Within MACE-MPA-0+D3(BJ) (machine-learned potential), a neutral molybdenum vacancy (V_Mo) in WMoSe3Te (Imm2, No. 44) (24-atom cell, from the pure elements) is found to have a defect formation enthalpy ΔH_f of 3.70 eV.

A neutral gallium vacancy (V_Ga) (site 2 of 6) in Ga6AsSb5 (Pm, No. 6) (24-atom cell, from the pure elements) was studied in PBEsol, where its defect formation enthalpy ΔH_f equals 2.02 eV.

Within PBEsol+D3(BJ), a neutral gallium vacancy (V_Ga) (next to 1 As and 3 P) in Ga3P2As (Imm2, No. 44) (30-atom cell, from the pure elements) (remark: doubtful: it includes the strain energy of another functional's geometry) is found to have a defect formation enthalpy ΔH_f of 4.12 eV.

A neutral tin-on-hafnium antisite (Sn_Hf) in HfSnS4 (P-3m1, No. 164) (24-atom cell, from the pure elements) was studied in revTPSS (remark: doubtful: it includes the strain energy of another functional's geometry), where its defect formation enthalpy ΔH_f equals 3.89 eV.

A neutral Al-on-Ir antisite in B2 IrAl (Pm-3m) (64-atom cell, Al-rich) was studied in r2SCAN, where its defect formation enthalpy ΔH_f equals 0.15 eV.

A neutral Cl vacancy in rhombohedral CrCl3 (R-3) (32-atom cell, Cr-rich) was studied in LDA (remark: doubtful: it includes the strain energy of another functional's geometry), where its defect formation enthalpy ΔH_f equals 1.49 eV.

A neutral Cl-on-N antisite in HfNCl (Pmmn) (24-atom cell, from the pure elements) was studied in PBE+D3(BJ), where its defect formation enthalpy ΔH_f equals 1.91 eV.

Within WC, a neutral Te-on-Se antisite in a sheet of Sb2SeTe2 (35-atom cell, from the pure elements) (remark: doubtful: it includes the strain energy of another functional's geometry) is found to have a defect formation enthalpy ΔH_f of 0.26 eV.

Within LDA, a neutral zinc vacancy (V_Zn) in ZnSiN2 (P3m1, No. 156) (under -0.75% of biaxial strain in the (0001) plane (on the ordered crystal's own axes), 36-atom cell, from the pure elements) (remark: doubtful: it includes the strain energy of another functional's geometry) is found to have a defect formation enthalpy ΔH_f of 3.50 eV.

Within PBE+D4, a neutral gold-on-indium antisite (Au_In) in RbAu4In2 (I4/mcm, No. 140) (28-atom cell, from the pure elements) (remark: doubtful: it includes the strain energy of another functional's geometry) is found to have a defect formation enthalpy ΔH_f of 0.68 eV.

A neutral sulfur-on-selenium antisite (S_Se) (next to 2 Ge and 1 Sn) in SnGeSSe (Pm, No. 6) (32-atom cell, from the pure elements) was studied in vdW-DF2 (remark: doubtful: it includes the strain energy of another functional's geometry), where its defect formation enthalpy ΔH_f equals -0.54 eV.

A neutral Sn vacancy (site 1 of 2) in Sn2GeSiO8 (Cmm2) (24-atom cell, from the pure elements) was studied in PBEsol, where its defect formation enthalpy ΔH_f equals 10.64 eV.

A neutral rubidium vacancy (V_Rb) in RbKRhF6 (F-43m, No. 216) (36-atom cell, from the pure elements) was studied in SevenNet-0 (machine-learned potential), where its defect formation enthalpy ΔH_f equals 5.21 eV.

Within SevenNet-0 (machine-learned potential), a neutral silicon vacancy (V_Si) (site 2 of 5) in Ge3Si5 (Cm, No. 8) (32-atom cell, Ge-rich) is found to have a defect formation enthalpy ΔH_f of 2.08 eV.

Within PW91, a neutral nitrogen vacancy (V_N) (next to 2 Sc and 4 Y) in Y2Sc2InN5 (C2/m, No. 12) (30-atom cell, from the pure elements) (remark: doubtful: it includes the strain energy of another functional's geometry) is found to have a defect formation enthalpy ΔH_f of 3.73 eV.

A neutral oxygen vacancy (V_O) (site 3 of 3) in BaSr4O5 (Immm, No. 71) (30-atom cell, from the pure elements) was studied in PBEsol, where its defect formation enthalpy ΔH_f equals 6.45 eV.